transition-state theory on rev-vdW-DF2//r2SCAN+rVV10 gives the etch step (*O)2SiF2 + ClF3(g) → (*O)SiF3 + *OClF2 (ClF3 breaking the Si-O back bond; once the site has reacted with 1 HF) on amorphous SiO2 with 4.1 OH per nm² (at the Si that starts bonded to F at 1.57, F at 1.58, O at 1.60 and O at 1.61 Å, whose 1.61 Å bond breaks, 1.45 nm² cell) (remark: r2SCAN+rVV10 missed its lab check on barriers; a higher saddle may lie on the way; a lower path may exist; one patch of a glass that a learned potential made; one site of one small amorphous model; the surface is metastable, as it has a lower form) a log base 10 of the number of barrier crossings per second per open site from the gas at 25 °C and 1 Torr of 0.2, a log base 10 of the number of barrier crossings per second per open site from the gas at 250 °C and 1 Torr of 0.2, a log base 10 of the number of barrier crossings per second per open site from the gas at 600 °C and 1 Torr of 0.4, a log₁₀[k(25 °C)/s⁻¹] for reaction from the adsorbed complex of 1.1, a log₁₀[k(250 °C)/s⁻¹] for reaction from the adsorbed complex of 5.7 and a log₁₀[k(600 °C)/s⁻¹] for reaction from the adsorbed complex of 8.1.